Si3Ge in the P-4m2 structure with 2.08% substitution of Ge by N (2.5×10²⁰ cm⁻³), ordered alloy, neutral dopants (periodic supercell), pristine r2SCAN lattice, site symmetry C_s, spin-orbit coupling excluded by DFT-r2SCAN (remark: not checked against measurements; another form is close in energy, and other methods may prefer it) → projection of the CBM state onto N 2.6 %, E_c(minority spin) − E_c(majority spin) -0.113 eV